DFT results

## B$_2$AsSb (R3m, #160), neutral Sb vacancy, 28-atom cell, μ$_i$ = μ$_i$(pure element)
DFT-LDA results
remark: doubtful: it includes the strain energy of another functional's geometry
defect formation energy: 5.27 eV

## NaLiS (F-43m)
PBEsol+D3(BJ) results
calculated band gap: 2.94 eV

## Sb$_2$SeTe$_2$ (R3m, #160), two-dimensional (2D) nanosheet, 3L
PBEsol+D3(BJ) results
remark: doubtful
ionization energy: 5.31 eV

## Zr$_3$CN$_2$ (Immm, #71), (001) surface plane, slab thickness = 9.9 Å
SevenNet-0 (machine-learned potential) results
surface energy: 2.01 J/m2